Calculations on tetragonal AgMg2BaSi (I4mm, no. 107) with mBEEF yield a calculated energy band gap of 0.00 eV.